stibioclaudetite (SbAsO₃), (010) surface | r2SCAN+rVV10 | surface energy 0.2 J/m²